When Mg₂Sc₂Cu (I4/mmm, tetragonal) is calculated with r²SCAN, the elastic constant C33 is 63.28 GPa, the elastic constant C44 is 57.00 GPa, the Poisson's ratio (Voigt–Reuss–Hill average) is 0.253, the isotropic aggregate VP is 5.658 km/s, the polycrystalline transverse sound velocity is 3.252 km/s and the θD^el is 391.9 K. We ran HSE on SrTa₂O₆ (P4/mmm, tetragonal) and found that its elastic constant C33 is 444.9 GPa, its elastic constant C44 is 62.74 GPa, its Poisson's ratio (Voigt–Reuss–Hill average) is 0.297, its isotropic aggregate VP is 7.002 km/s, its polycrystalline transverse sound velocity is 3.762 km/s and its θD^el is 523.3 K. When W3TiC2Ge2 (P3m1) is calculated with HSE, the elastic constant C33 is 330.4 GPa, the elastic constant C44 is 168.2 GPa, the Poisson's ratio (Voigt–Reuss–Hill average) is 0.308, the isotropic aggregate VP is 5.540 km/s, the polycrystalline transverse sound velocity is 2.915 km/s and the θD^el is 411.5 K. In the lab, NaAlSiO4 (nepheline, P63) shows a Poisson's ratio of 0.24 (natural mineral, Southeast Tuva). When NaAlSiO₄ (I-4, tetragonal) is calculated with GGA-PBEsol, the elastic constant C33 is 86.33 GPa, the elastic constant C44 is 36.16 GPa, the Poisson's ratio (Voigt–Reuss–Hill average) is 0.254, the isotropic aggregate VP is 6.378 km/s, the polycrystalline transverse sound velocity is 3.660 km/s and the θD^el is 508.9 K. We ran GGA-PBEsol on MgZrS2 (P63/mmc) and found that its elastic constant C33 is 212.1 GPa, its elastic constant C44 is 76.69 GPa, its Poisson's ratio (Voigt–Reuss–Hill average) is 0.239, its isotropic aggregate VP is 6.803 km/s, its polycrystalline transverse sound velocity is 3.984 km/s and its θD^el is 508.8 K. We ran GGA-PBEsol on PdCuSn₄ (P4/mmm, tetragonal) (on the lattice of PdAgSn4) and found that its elastic constant C33 is 81.40 GPa, its elastic constant C44 is 11.05 GPa, its Poisson's ratio (Voigt–Reuss–Hill average) is 0.389, its isotropic aggregate VP is 3.188 km/s, its polycrystalline transverse sound velocity is 1.361 km/s and its θD^el is 159.8 K. We ran r²SCAN+D3(BJ) on Mo₂SSeTe₂ (P3m1, trigonal) and found that its elastic constant C33 is 51.66 GPa, its elastic constant C44 is 16.77 GPa and its Poisson's ratio (Voigt–Reuss–Hill average) is 0.212. When Ga₂BP₂As (I-4m2, tetragonal) (on the lattice of Al2BP2As) is calculated with r²SCAN, the elastic constant C33 is 184.5 GPa, the elastic constant C44 is 77.53 GPa, the Poisson's ratio (Voigt–Reuss–Hill average) is 0.215, the isotropic aggregate VP is 6.489 km/s, the polycrystalline transverse sound velocity is 3.910 km/s and the θD^el is 490.5 K. When Hg₂SiS₄ (I-42m, tetragonal) is calculated with HSE, the elastic constant C33 is 53.88 GPa, the elastic constant C44 is 24.97 GPa, the Poisson's ratio (Voigt–Reuss–Hill average) is 0.308, the isotropic aggregate VP is 3.310 km/s, the polycrystalline transverse sound velocity is 1.744 km/s and the θD^el is 198.6 K. When HfNi₄Zn₂Ge (P4/mmm, tetragonal) is calculated with GGA-PBEsol, the elastic constant C33 is 193.6 GPa, the elastic constant C44 is 84.68 GPa, the Poisson's ratio (Voigt–Reuss–Hill average) is 0.361, the isotropic aggregate VP is 4.888 km/s, the polycrystalline transverse sound velocity is 2.277 km/s and the θD^el is 327.8 K. When Ir₅Ag (P4/mmm, tetragonal) is calculated with GGA-PBEsol, the elastic constant C33 is 415.5 GPa, the elastic constant C44 is 151.4 GPa, the Poisson's ratio (Voigt–Reuss–Hill average) is 0.280, the isotropic aggregate VP is 5.006 km/s, the polycrystalline transverse sound velocity is 2.769 km/s and the θD^el is 376.7 K. When Ta₄W₅ (I4/mmm, tetragonal) is calculated with r²SCAN, the elastic constant C33 is 426.8 GPa, the elastic constant C44 is 78.24 GPa, the Poisson's ratio (Voigt–Reuss–Hill average) is 0.350, the isotropic aggregate VP is 4.569 km/s, the polycrystalline transverse sound velocity is 2.194 km/s and the θD^el is 287.4 K. We ran r²SCAN on TaSnSe2 (P63/mmc) and found that its elastic constant C33 is 167.1 GPa, its elastic constant C44 is 9.85 GPa and its Poisson's ratio (Voigt–Reuss–Hill average) is 0.312. We ran GGA-PBEsol on Hf₃Zr₂WN₆ (P3m1, trigonal) and found that its elastic constant C33 is 523.4 GPa, its elastic constant C44 is 111.0 GPa, its Poisson's ratio (Voigt–Reuss–Hill average) is 0.283, its isotropic aggregate VP is 6.279 km/s, its polycrystalline transverse sound velocity is 3.454 km/s and its θD^el is 511.5 K. When TaIr3 (I4/mmm) is calculated with HSE, the elastic constant C33 is 613.4 GPa, the elastic constant C44 is 267.2 GPa, the Poisson's ratio (Voigt–Reuss–Hill average) is 0.239, the isotropic aggregate VP is 5.556 km/s, the polycrystalline transverse sound velocity is 3.252 km/s and the θD^el is 438.1 K. We ran GGA-PBEsol on CoAu₃Sn₄ (P-3m1, trigonal) and found that its elastic constant C33 is 170.2 GPa, its elastic constant C44 is 45.88 GPa, its Poisson's ratio (Voigt–Reuss–Hill average) is 0.357, its isotropic aggregate VP is 3.618 km/s, its polycrystalline transverse sound velocity is 1.707 km/s and its θD^el is 208.5 K. When NiSn₄ (P3₁21, trigonal) is calculated with r²SCAN, the elastic constant C33 is 109.3 GPa, the elastic constant C44 is 27.63 GPa, the Poisson's ratio (Voigt–Reuss–Hill average) is 0.322, the isotropic aggregate VP is 3.636 km/s, the polycrystalline transverse sound velocity is 1.863 km/s and the θD^el is 218.8 K. When SrScIr2Ga2 (P-3m1) is calculated with vdW-DF2, the elastic constant C33 is 87.48 GPa, the elastic constant C44 is 26.82 GPa, the Poisson's ratio (Voigt–Reuss–Hill average) is 0.326, the isotropic aggregate VP is 3.625 km/s, the polycrystalline transverse sound velocity is 1.841 km/s and the θD^el is 219.3 K. We ran r²SCAN on W2RuPt2Si4 (P3m1) and found that its elastic constant C33 is 290.8 GPa, its elastic constant C44 is 20.72 GPa, its Poisson's ratio (Voigt–Reuss–Hill average) is 0.408, its isotropic aggregate VP is 4.773 km/s, its polycrystalline transverse sound velocity is 1.882 km/s and its θD^el is 249.7 K. We ran r²SCAN on CsCdCl₂Br (P4/mmm, tetragonal) and found that its elastic constant C33 is 59.76 GPa, its elastic constant C44 is 12.67 GPa, its Poisson's ratio (Voigt–Reuss–Hill average) is 0.293, its isotropic aggregate VP is 3.595 km/s, its polycrystalline transverse sound velocity is 1.943 km/s and its θD^el is 206.1 K. When K₂ScH₅ (P4/mmm, tetragonal) (on the lattice of K2AlH5) is calculated with HSE, the elastic constant C33 is 117.2 GPa, the elastic constant C44 is 16.05 GPa, the Poisson's ratio (Voigt–Reuss–Hill average) is 0.304, the isotropic aggregate VP is 5.651 km/s, the polycrystalline transverse sound velocity is 2.996 km/s and the θD^el is 399.7 K. When TePCl (P3m1) (on the lattice of TeAsCl) is calculated with r²SCAN+D3(BJ), the elastic constant C33 is 19.38 GPa, the elastic constant C44 is 10.20 GPa and the Poisson's ratio (Voigt–Reuss–Hill average) is 0.177. When YScSb (I4/mmm, tetragonal) is calculated with GGA-PBEsol, the elastic constant C33 is 147.3 GPa, the elastic constant C44 is 41.43 GPa, the Poisson's ratio (Voigt–Reuss–Hill average) is 0.264, the isotropic aggregate VP is 4.807 km/s, the polycrystalline transverse sound velocity is 2.724 km/s and the θD^el is 309.1 K. We ran r²SCAN on Cd₃Hg₂ZnS₆ (P3m1, trigonal) and found that its elastic constant C33 is 105.1 GPa, its elastic constant C44 is 14.80 GPa, its Poisson's ratio (Voigt–Reuss–Hill average) is 0.372, its isotropic aggregate VP is 3.880 km/s, its polycrystalline transverse sound velocity is 1.750 km/s and its θD^el is 201.8 K.